Calculated properties

According to r²SCAN, monoclinic Ba2SrTaO6 [#12] has a density of states N(E) averaged over approximately EF ± 0.2 eV of 1.056 states/eV per atom.

At the PBEsol level, the (110) surface of tetragonal MgSc2Fe [#123] (11.0 Å film) shows a density of states N(E) averaged over approximately EF ± 0.2 eV of 1.079 states/eV per atom.